crystal	system	method	result
single gas-phase pair of neutral C and La atoms	most stable electronic state found	scalar-relativistic r²SCAN	energy of the next electron configuration found above the lowest (0.15 Å apart) 0.91 eV; energy of the next electron configuration found above the lowest (0.2 Å apart) 0.96 eV; energy of the next electron configuration found above the lowest (0.25 Å apart) 0.56 eV; energy of the next electron configuration found above the lowest (0.4 Å apart) 0.38 eV; energy of the next electron configuration found above the lowest (0.45 Å apart) 0.54 eV; energy of the next electron configuration found above the lowest (0.5 Å apart) 0.87 eV
an isolated pair of neutral Sr and Pb atoms	lowest electronic state found	scalar-relativistic r²SCAN	energy of the next electron configuration found above the lowest (0.35 Å apart) 0.09 eV; energy of the next electron configuration found above the lowest (0.5 Å apart) 0.48 eV; energy of the next electron configuration found above the lowest (0.6 Å apart) 0.72 eV; energy of the next electron configuration found above the lowest (0.7 Å apart) 0.23 eV; energy of the next electron configuration found above the lowest (0.8 Å apart) 0.87 eV; energy of the next electron configuration found above the lowest (1.4 Å apart) 0.97 eV
an isolated pair of neutral Cu and Ru atoms	lowest electronic state found	scalar-relativistic r²SCAN	energy of the next electron configuration found above the lowest (1.2 Å apart) 0.70 eV; energy of the next electron configuration found above the lowest (1.3 Å apart) 0.78 eV; energy of the next electron configuration found above the lowest (1.4 Å apart) 0.34 eV; energy of the next electron configuration found above the lowest (1.5 Å apart) 0.09 eV; energy of the next electron configuration found above the lowest (1.6 Å apart) 0.02 eV; energy of the next electron configuration found above the lowest (1.8 Å apart) 0.05 eV
single gas-phase pair of neutral H and K atoms	most stable electronic state found	scalar-relativistic r²SCAN	energy of the next electron configuration found above the lowest (1 Å apart) 0.51 eV; energy of the next electron configuration found above the lowest (1.1 Å apart) 0.98 eV
an isolated pair of neutral He and Ru atoms	lowest electronic state found	scalar-relativistic r²SCAN	energy of the next electron configuration found above the lowest (2.6 Å apart) 0.05 eV; energy of the next electron configuration found above the lowest (2.8 Å apart) 0.03 eV; energy of the next electron configuration found above the lowest (3 Å apart) 0.02 eV
single gas-phase pair of neutral S and V atoms	most stable electronic state found	scalar-relativistic r²SCAN	energy of the next electron configuration found above the lowest (1.5 Å apart) 0.16 eV; energy of the next electron configuration found above the lowest (1.6 Å apart) 0.61 eV; energy of the next electron configuration found above the lowest (1.8 Å apart) 0.58 eV
an isolated pair of neutral Ne and In atoms	lowest electronic state found	scalar-relativistic r²SCAN	energy of the next electron configuration found above the lowest (0.7 Å apart) 0.53 eV; energy of the next electron configuration found above the lowest (0.8 Å apart) 0.26 eV; energy of the next electron configuration found above the lowest (0.9 Å apart) 0.87 eV; energy of the next electron configuration found above the lowest (1 Å apart) 0.43 eV; energy of the next electron configuration found above the lowest (2.2 Å apart) 0.93 eV; energy of the next electron configuration found above the lowest (2.4 Å apart) 0.69 eV
an isolated pair of neutral Zn and Hf atoms	lowest electronic state found	scalar-relativistic r²SCAN	energy of the next electron configuration found above the lowest (1.3 Å apart) 0.33 eV; energy of the next electron configuration found above the lowest (1.4 Å apart) 0.32 eV; energy of the next electron configuration found above the lowest (1.5 Å apart) 0.30 eV; energy of the next electron configuration found above the lowest (1.6 Å apart) 0.31 eV; energy of the next electron configuration found above the lowest (1.8 Å apart) 0.22 eV; energy of the next electron configuration found above the lowest (2.2 Å apart) 0.14 eV
single gas-phase pair of neutral H and Bi atoms	most stable electronic state found	scalar-relativistic r²SCAN	energy of the next electron configuration found above the lowest (0.07 Å apart) 0.20 eV; energy of the next electron configuration found above the lowest (0.1 Å apart) 0.22 eV; energy of the next electron configuration found above the lowest (0.125 Å apart) 0.29 eV; energy of the next electron configuration found above the lowest (0.15 Å apart) 0.35 eV; energy of the next electron configuration found above the lowest (0.2 Å apart) 0.39 eV; energy of the next electron configuration found above the lowest (0.25 Å apart) 0.46 eV
single gas-phase pair of neutral He and W atoms	most stable electronic state found	scalar-relativistic r²SCAN	energy of the next electron configuration found above the lowest (0.1 Å apart) 0.17 eV; energy of the next electron configuration found above the lowest (0.125 Å apart) 0.19 eV; energy of the next electron configuration found above the lowest (0.15 Å apart) 0.26 eV; energy of the next electron configuration found above the lowest (0.2 Å apart) 0.31 eV; energy of the next electron configuration found above the lowest (0.25 Å apart) 0.33 eV; energy of the next electron configuration found above the lowest (0.3 Å apart) 0.38 eV
single gas-phase pair of neutral Sb and Hg atoms	most stable electronic state found	scalar-relativistic r²SCAN	energy of the next electron configuration found above the lowest (1.3 Å apart) 0.89 eV; energy of the next electron configuration found above the lowest (2 Å apart) 0.73 eV; energy of the next electron configuration found above the lowest (2.2 Å apart) 0.27 eV; energy of the next electron configuration found above the lowest (2.4 Å apart) 0.12 eV; energy of the next electron configuration found above the lowest (2.6 Å apart) 0.46 eV; energy of the next electron configuration found above the lowest (2.8 Å apart) 0.74 eV
an isolated pair of neutral He and Lu atoms	lowest electronic state found	scalar-relativistic r²SCAN	energy of the next electron configuration found above the lowest (0.1 Å apart) 0.08 eV; energy of the next electron configuration found above the lowest (0.125 Å apart) 0.11 eV; energy of the next electron configuration found above the lowest (0.15 Å apart) 0.14 eV; energy of the next electron configuration found above the lowest (0.2 Å apart) 0.23 eV; energy of the next electron configuration found above the lowest (0.25 Å apart) 0.37 eV; energy of the next electron configuration found above the lowest (0.3 Å apart) 0.54 eV